We ran TM on Hf₂FeN (R3m) and found that its density of states within about 0.2 eV of the Fermi level is 0.533 states/eV per atom, its mean Fermi velocity is 2.520 10⁵ m/s, its spin polarisation near the Fermi level is 1.61 % and its largest spin moment on one atom is 1.773 μB.

When Ca₂Fe₂N₃ (C2/m) (-1.6% [010] uniaxial strain) is calculated with r²SCAN, the density of states within about 0.2 eV of the Fermi level is 0.648 states/eV per atom, the energy relative to the unstrained cell is 1.388 meV/atom and the uniaxial stress, positive in tension is -2.212 GPa.